According to r2SCAN+D4, PtAu2 intermetallic (P-3m1) has a D_calc of 19.76 g/cm3, an energy relative to competing phases of 10 meV per atom and a DOS at the Fermi level of 0.40 per eV per atom.
According to a learned potential, on slabs that it relaxed and DFT didn't, CaNi4B (calcium nickel boride) (P6/mmm) (face: (0 0 1)) has a mean surface energy γ of the equilibrium morphology (slabs relaxed by ML force field, not by DFT) of 1.99 J m-2, a percentage area of the dominant form in the equilibrium habit, from slabs optimised with a machine-learned interatomic potential and not DFT of 37 %, a flatness of the equilibrium crystal shape from slabs relaxed with a machine-learning potential rather than DFT of 1, an elongation of the Wulff construction from slabs optimized with a machine learning interatomic potential but not with DFT of 1, an ECS sphericity from MLFF-relaxed slabs without DFT relaxation of 0.97 and an A({001})/A_total in the Wulff construction (slabs relaxed by MLIP only, not DFT) of 10 %.
At the r2SCAN meta-GGA level, Ca3MnN3 (calcium manganese nitride) (P6_3/m) shows a maximum magnetic moment on an individual atom of 1.56 μB, a saturation magnetization of 0.00 T and a min(E_non-FM) − EFM of -14 meV per magnetic atom.
According to r2SCAN meta-GGA, Pa2SnO6 (protactinium tin oxide) (Cmcm) has a formation energy per atom of -3.25 eV atom⁻¹.
According to r2SCAN meta-GGA, PtNaAsS2 (P2_1) has an energy of the lowest opposite-spin conduction state above the conduction band minimum of 0.00 eV, an energy separation to the next conduction band at the CBM of 1.05 eV, a smallest energy separation to the next band among states near the valence band maximum of 0.00 eV, a hole effective mass in the lightest direction of 0.76 m₀, a hole effective mass in the heaviest direction of 3.97 m₀ and a depth of the highest opposite-spin valence state below the valence band maximum of 0.00 eV.
At the r2SCAN+rVV10 level, BiSnNb2S4 (bismuth tin niobium sulfide) (P-3m1) shows an atomic volume of 21.3 Å^3/atom.
At the r2SCAN+rVV10 level, the (001) surface of PbCdI4 (I41/a) shows a surface formation energy of 0.21 J m-2.
According to r2SCAN meta-GGA, Bi2CdO4 (bismuth cadmium oxide) (I4/mmm) has a D_calc of 8.25 g/cm3, an energy relative to competing phases of 101 meV per atom and a cohesive energy of 3.58 eV atom⁻¹.
At the r2SCAN meta-GGA level, Pb4La4Th5O20 (lead lanthanum thorium oxide) (Cmcm) shows an energy relative to competing phases of 84 meV per atom.
At the r2SCAN+rVV10 level, Ga2Te5 (gallium telluride) (I4/m) shows an atomic volume of 31.4 Å^3/atom.
At the r2SCAN+rVV10 level, W5TiNaSi12N24 (Pm) shows a shear modulus of elasticity of 54 GPa and an elastic modulus (E) of 138 GPa.
According to HSE06 hybrid DFT, PbLi2TeO6 (P312) has a calculated energy band gap of 1.96 eV.
According to r2SCAN+rVV10, Ag5Hf2F13 (silver hafnium fluoride) (C2/m) has a formation energy per atom of -2.65 eV atom⁻¹.
At the SCAN level, Ba2Ru3Ga8 intermetallic (C2/m) shows a calculated energy band gap of 0.00 eV.
At the r2SCAN meta-GGA level, Ba3Ge4S (I4/mcm) shows an atomic volume of 30.4 Å^3/atom.
According to r2SCAN+rVV10, a (10-1)-oriented surface of TlIn2F7 (thallium indium fluoride) (C2/m) has a surface formation energy of 0.53 J m-2.
At the r2SCANh level, CuAg15P16N32 (I-4) shows a D_calc of 6.26 g/cm3 and an energy relative to competing phases of 103 meV per atom.
According to r2SCAN+rVV10, Nb3SeS3 (P6_3/m) has a shear modulus of elasticity of 51 GPa and an elastic modulus (E) of 129 GPa.
At the HSE06 hybrid DFT level, Y2Ni2O7 (yttrium nickel oxide) (P-1) shows a calculated energy band gap of 0.84 eV.
At the r2SCAN meta-GGA level, Ni6ScO8 (nickel scandium oxide) (Fm-3m) shows an atomic volume of 11.6 Å^3/atom.
According to r2SCAN meta-GGA, a (10-10)-oriented 211 MAX phase AlV2C surface has a surface formation energy of 2.31 J m-2.
According to r2SCAN+rVV10, Na5In2Ga3O10 (sodium indium gallium oxide) (P-1) has a D_calc of 5.41 g/cm3, an energy relative to competing phases of 25 meV per atom and a cohesive energy of 4.43 eV atom⁻¹.
At the HSE06 hybrid DFT level, Na3C26(BH4)2 (P1) shows a calculated energy band gap of 0.00 eV.
At the r2SCAN meta-GGA level, Ca3Y3Al2 intermetallic (Im-3m) shows an atomic volume of 29.1 Å^3/atom.